P on Si's site near the interface of SiO2 on Si3N4, 0.9 Å into the amorphous SiO2 from interface 2, at a site bonded to 1 N + 3 O by r²SCAN (remark: one site in one model; shallow levels aren't counted) -> stable charge state at the VBM of amorphous Si3N4 1 e, stable charge state at the CBM of amorphous Si3N4 -1 e